First-principles data

At the LC-ωPBE-D3(BJ)/SMD//B3LYP-D4 level, the aqueous oxidation of the Si-H bond of Si(SiH3)2F-H (a cluster model of silicon) by H2O2 with F⁻ (3 further explicit waters, etchant at 1 mol/L, its parts already together, multistep oxidation) (remark: this method missed its lab check) shows a Gibbs free energy of activation ΔG‡ at 25 °C for the greatest climb from the reactants or any previously reached minimum (whether or not on the path) of 99.0 kJ mol⁻¹ and a decadic logarithm of the Eyring–Polanyi rate per bond in s⁻¹ at 25 °C with the pre-formed etchant complex at 1 mol dm⁻³ of -4.5.

According to r²SCAN molecular dynamics, one impact of a neutral 5 eV F atom on bare silicon (100) with p(2×2) dimer buckling (normal incidence, aimed 0.1 Å from the topmost Si atom, impact parameters 0.10 Å to top-layer Si and 1.82 Å to Si lying 1.4 Å below the top, slab temperature 0 K) (remark: the total energy wasn't well conserved; one trajectory, not a mean) has a residual kinetic energy of the retained atoms when the run ends at 324 fs of 3.25 eV, a final ΔE_pot (t = 324 fs) of 0.17 eV and a final energy loss to the surrounding solid through damping after 324 fs of 1.58 eV.

At the ωB97X-D3(BJ) level, the product complex of the gas-phase oxygen transfer Ir(hfac)(CO)2 + N2O → IrO(hfac)(CO)2 + N2 (singlet; hfac: hexafluoroacetylacetonate) (remark: spin-contaminated) shows a r_N–O (bond cleaved in the reaction) of 3.32 Å, a N–O Mayer BO (bond cleaved in the reaction) of 0.00, an Ir–O distance (bond formed in the reaction) of 1.96 Å and a MBO(Ir–O) for the bond formed during the reaction of 1.01.

According to BEEF-vdW on rescaled rev-vdW-DF2 geometries, inward N diffusion at W(110) (N coverage 10.5 nm⁻² (6 per cell), least strongly bound atom, lowest-energy subsurface site at depth ≤ 2.15 Å → lowest-energy site at depth 2.15–4.3 Å, others stay on the surface) (remark: not checked against measurements) has an overall ΔE‡ (no ZPE correction) of 2.06 eV.

At the r²SCAN with a full core hole level, an O atom (neighbours Zn at 2.06 Å (which has 4 O), In at 2.14 Å (6 O), In at 2.20 Å (5 O), In at 2.22 Å (5 O); 2.68 Å from the defect) at an O vacancy (charge +2; the missing O was bonded to 2 In and 2 Zn; nearest metals Zn at 2.2 Å, In at 2.5 Å, Zn at 2.6 Å, In at 2.7 Å and Zn at 3.6 Å) in amorphous In-Ga-Zn oxide (In:Ga:Zn = 3:1:1) (1 eV broadening, energy scale calibrated to ZnO's measured peak) (remark: such values missed their lab check; a learned potential made the glass) shows a photon energy at which the O K-edge absorption cross section first reaches 0.25 Mb of 531.63 eV, an E_centroid (O K-edge XAS, 528–548 eV) of 537.94 eV, a 1st peak energy in O K-XANES (of 2 peaks) of 533.7 eV and an O K-edge photoabsorption peak location (no. 2 of 2) of 539.1 eV.

At the optB86b-vdW on r²SCAN geometries level, a Mn_V center in VN (vanadium nitride) (space group P-6m2, #187) (remark: not checked against measurements) shows a heat of solution of manganese (references: bulk Mn and bulk V) of 1.96 eV.

At the HSE06 level, the P_Si–Cl_C center in 4H-silicon carbide (minimum-energy configuration at every charge state) (remark: not checked against measurements) shows a relaxation volume at charge +2, Fermi level at the top of the valence band of 10.4 Å^3, a relaxation volume in charge state +2 with the Fermi level at the conduction band minimum of 11.1 Å^3, a rate of change of the formation energy with equibiaxial tensile strain in (001), charge +2, Fermi level at the top of the valence band of -361 meV/%, a minimum ∂E_form/∂ε over orientations, uniaxial tension along [100] with lateral relaxation, charge state +2, Fermi level at Ev of -164 meV/% and a max. dE_f/dε over orientations (uniaxial stress ∥ [100], tensile ε > 0, q = +2, EF = E_VBM) of -101 meV/%.

At the r2SCAN level, a Zn atom (bonded to 4 O; 3.40 Å from the defect) at an O vacancy holding one H (charge -1; as H on metal; the missing O was bonded to 2 Ga and 1 Zn; nearest metals Ga at 1.2 Å, Ga at 1.7 Å, Zn at 2.7 Å, Ga at 3.5 Å and Zn at 3.6 Å) in non-crystalline Ga-Zn oxide of metal composition Ga:Zn = 1:1 (remark: not checked against measurements; a learned potential made the glass; metals trap two of the electrons; without the cell's charged background, about 0.2 eV higher per unit of positive charge; with the core hole its sign may differ) shows an initial-state chemical shift of the Zn 1s binding energy from its mean in the defect-free film of -0.08 eV and a ΔEB(Zn 1s, initial state) with respect to the same site in the defect-free cell of 0.28 eV.

According to rev-vdW-DF2, the reaction RuCl2(CO)3* → RuCl2(CO)2* + CO* on Ru/Si-terminated CsCl-type RuSi(110) precovered with 6.2 CH3 per nm² (surface cell area 0.97 nm²) (remark: the surface itself rearranges; the layer rearranges into a higher form than its reference, and a lower one may exist) has a Ru-C bond length in the transition state (breaking bond) of 2.30 Å, an imaginary frequency of the transition state (magnitude, rigid slab) of 76 cm-1, a Q_ads^TS (Bader, net) of -1.24 e and a zero-point energy correction to the forward activation energy of -0.02 eV.

At the ωB97M-V//ωB97X-D3(BJ) level, the gas-phase protolysis NbH3Cl2 + H2 → NbH4Cl + HCl (remark: this method missed its lab check on transition metals' reaction enthalpies) shows an enthalpy of reaction at 298 K of 194.9 kJ mol⁻¹, a free enthalpy of reaction ΔrG at 100 °C and 1 bar of 182.7 kJ mol⁻¹, a free enthalpy of reaction ΔrG at 200 °C and 1 bar of 179.4 kJ mol⁻¹, a free enthalpy of reaction ΔrG at 300 °C and 1 bar of 176.3 kJ mol⁻¹ and a free enthalpy of reaction ΔrG at 400 °C and 1 bar of 173.2 kJ mol⁻¹.

According to LAK on r²SCAN geometries, an O atom (bonded to 2 In and 2 Zn; 3.56 Å from the defect) at interstitial H (charge -1; as a hydroxyl; nearest metals Zn at 2.4 Å, Zn at 2.5 Å, Ga at 2.5 Å, In at 2.8 Å and Ga at 3.0 Å) in amorphous phase of In-Ga-Zn-O with 2:1:3 cation stoichiometry (remark: such values missed their lab check; a learned potential made the glass; metals trap two of the electrons, and in HSE06 such forms are almost never as stable as charge +1; includes a lasting rearrangement of the glass) has a ¹⁷O C_Q of -2.87 MHz.

At the LAK on r²SCAN geometries level, Ga-site-doped GaAs (F-43m) with 6.9×10²⁰ Ti atoms per cm³ (3.12% of that sublattice) (periodically repeated neutral impurity with -42m point symmetry, at the pure host's r2SCAN lattice constants, SOC not included) (remark: not checked against measurements; another form is close in energy, and other methods may prefer it) shows a mean position of the minority-spin Ti d resonance in the conduction band with respect to the valence band top of 2.11 eV, an onset of the minority-spin Ti d-derived conduction-band states above the VBM of 1.59 eV, an upper band edge of the Ti d level (minority spin) in the CB above the VB edge of 3.07 eV, an electron filling of the minority-spin titanium d level within the conduction band of 0.0 % and a fraction of the minority-spin Ti d conduction-band state localized on Ti of 57 %.